We ran SCAN+rVV10 on ZrNbC (space group P3m1) (1 + 1 superlattice) and found that its density of states within about 0.4 eV of the Fermi level is 0.765 states/eV per atom. When Li2GeTe3 (space group Imm2) is calculated with TPSS, the volume is 30.8 Å³ per atom. When Cu3Ir (space group P63/mmc) is calculated with r²SCAN, the density of states within about 0.4 eV of the Fermi level is 0.855 states/eV per atom. We ran BEEF-vdW on VCrB2 (space group Amm2) ((1+1) SL) (remark: doubtful: it includes the strain energy of another functional's geometry) and found that its formation energy is -0.69 eV per atom. We ran MACE-MPA-0 (machine-learned potential) on Fe2CoNi2Ir7 (space group Cmmm) ((1+1) SL) and found that its bulk modulus is 284 GPa. We ran TASK on Nb2Ta2AlGa (space group P-6m2) ((1+1) SL) and found that its calculated band gap is 0.00 eV. When PtMn2Ni2 (space group P4/n) ((2+2) SL) is calculated with r²SCAN, the density of states within about 0.4 eV of the Fermi level is 1.372 states/eV per atom. We ran HSE on CuCNSe (space group P63mc) and found that its volume is 20.5 Å³ per atom.